Computed values

Compound; Space group; Functional; ε∞ (PBEsol)
orthorhombic RbHgScSe₃; Cmcm, no. 63; PBEsol, on the structure from r²SCAN+rVV10; 7.45
monoclinic rubidium dititanate; C2/m, no. 12; PBEsol, on the structure from HSE06; 3.6